formula & symmetry & functional & result \\
\hline
triclinic Cu$_{4}$Ga$_{3}$AlSe$_{8}$ & P1 & r2SCAN & mean net atomic charge of Cu from Bader analysis 0.42 e; mean net atomic charge of Ga from Bader analysis 1.06 e; mean net atomic charge of Al from Bader analysis 2.20 e; mean net atomic charge of Se from Bader analysis -0.88 e \\
monoclinic C$_{8}$H$_{15}$F$_{3}$N$_{4}$O$_{4}$ & P2$_{1}$ & r2SCAN+rVV10 & mean net atomic charge of C from Bader analysis 1.00 e; mean net atomic charge of H from Bader analysis 0.29 e; mean net atomic charge of O from Bader analysis -1.28 e; mean net atomic charge of N from Bader analysis -1.29 e; mean net atomic charge of F from Bader analysis -0.68 e \\